DFT results

[r2SCAN+rVV10] CaLaCuTeSe2 (Cmcm): magnitude of the La quadrupole coupling constant = 22.9 MHz, highest pure quadrupole resonance frequency of lanthanum = 4.91 MHz, V_zz(Cu) = 1.32 ×10²¹ V/m², asymmetry parameter of the electric field gradient at Cu = 0.67, magnitude of the Cu quadrupole coupling constant = 7.00 MHz, highest pure quadrupole resonance frequency of copper = 3.75 MHz
[DFT (r2SCAN)] Y5Ga2Sb (I4/mcm): magnitude of the Sb quadrupole coupling constant = 73.5 MHz, highest pure quadrupole resonance frequency of antimony = 22.0 MHz
[DFT (r2SCAN)] Ca2NiIr3Sb4 (P-4m2): magnitude of the Ni quadrupole coupling constant = 4.23 MHz, highest pure quadrupole resonance frequency of nickel = 2.12 MHz
[r2SCAN+U] CsRb2PuBr6 (P21/c): magnitude of the Rb quadrupole coupling constant = 7.97 MHz, highest pure quadrupole resonance frequency of rubidium = 4.14 MHz
[r2SCAN+rVV10] CsGd2CuSeS3 (Cmcm): magnitude of the Gd quadrupole coupling constant = 111 MHz, highest pure quadrupole resonance frequency of gadolinium = 58.8 MHz, V_zz(Cu) = -2.69 ×10²¹ V/m², asymmetry parameter of the electric field gradient at Cu = 0.31, magnitude of the Cu quadrupole coupling constant = 14.3 MHz, highest pure quadrupole resonance frequency of copper = 7.28 MHz
[DFT (r2SCAN)] ScNi2Ga (P63/mmc): magnitude of the Ni quadrupole coupling constant = 9.03 MHz, highest pure quadrupole resonance frequency of nickel = 4.52 MHz, V_zz(Ga) = 10.9 ×10²¹ V/m², asymmetry parameter of the electric field gradient at Ga = 0.00, magnitude of the Ga quadrupole coupling constant = 44.9 MHz, highest pure quadrupole resonance frequency of gallium = 22.4 MHz
[DFT (r2SCAN)] TiCuGa (Imma): magnitude of the Cu quadrupole coupling constant = 15.7 MHz, highest pure quadrupole resonance frequency of copper = 8.39 MHz, V_zz(Ga) = 3.91 ×10²¹ V/m², asymmetry parameter of the electric field gradient at Ga = 0.06, magnitude of the Ga quadrupole coupling constant = 16.2 MHz, highest pure quadrupole resonance frequency of gallium = 8.09 MHz
[r2SCAN+rVV10] Ba6PdPt2 (P-31m): magnitude of the Pd quadrupole coupling constant = 14.6 MHz, highest pure quadrupole resonance frequency of palladium = 4.38 MHz
[DFT (r2SCAN)] sodalite-type Li4Al3Si3O12Cl: magnitude of the Al quadrupole coupling constant = 0.965 MHz, highest pure quadrupole resonance frequency of aluminum = 0.290 MHz, V_zz(Si) = 0.36 ×10²¹ V/m², asymmetry parameter of the electric field gradient at Si = 0.00, V_zz(O) = 5.32 ×10²¹ V/m², asymmetry parameter of the electric field gradient at O = 0.71
[DFT (r2SCAN)] Zr2RuPtBi2 (I-42d): magnitude of the Ru quadrupole coupling constant = 5.25 MHz, highest pure quadrupole resonance frequency of ruthenium = 1.58 MHz, V_zz(Bi) = -23.4 ×10²¹ V/m², asymmetry parameter of the electric field gradient at Bi = 0.74, magnitude of the Bi quadrupole coupling constant = 239 MHz, highest pure quadrupole resonance frequency of bismuth = 38.0 MHz
[r2SCAN+rVV10] La2Ru2I (P63/mmc): magnitude of the Ru quadrupole coupling constant = 56.1 MHz, highest pure quadrupole resonance frequency of ruthenium = 16.8 MHz, V_zz(I) = 6.57 ×10²¹ V/m², asymmetry parameter of the electric field gradient at I = 0.00, magnitude of the I quadrupole coupling constant = 109 MHz, highest pure quadrupole resonance frequency of iodine = 32.8 MHz
[DFT (r2SCAN)] MgZn2Ga2 (I4/mmm): magnitude of the Zn quadrupole coupling constant = 16.8 MHz, highest pure quadrupole resonance frequency of zinc = 5.05 MHz, V_zz(Ga) = -1.70 ×10²¹ V/m², asymmetry parameter of the electric field gradient at Ga = 0.00, magnitude of the Ga quadrupole coupling constant = 7.04 MHz, highest pure quadrupole resonance frequency of gallium = 3.52 MHz
[r2SCAN+U] MgV2O2F6 (C2): magnitude of the V quadrupole coupling constant = 2.72 MHz, highest pure quadrupole resonance frequency of vanadium = 0.535 MHz, V_zz(O) = -1.05 ×10²¹ V/m², asymmetry parameter of the electric field gradient at O = 0.96, magnitude of the O quadrupole coupling constant = 0.650 MHz, highest pure quadrupole resonance frequency of oxygen = 0.173 MHz
[r2SCAN+U] Sr2YCu2AlO7 (Ima2): magnitude of the Al quadrupole coupling constant = 10.7 MHz, highest pure quadrupole resonance frequency of aluminum = 3.19 MHz
[DFT (r2SCAN)] Mg2Pd3As2 (C2/m): magnitude of the As quadrupole coupling constant = 39.6 MHz, highest pure quadrupole resonance frequency of arsenic = 22.8 MHz
[r2SCAN+rVV10] FrRbNaSb (P-3m1): magnitude of the Sb quadrupole coupling constant = 4.70 MHz, highest pure quadrupole resonance frequency of antimony = 1.41 MHz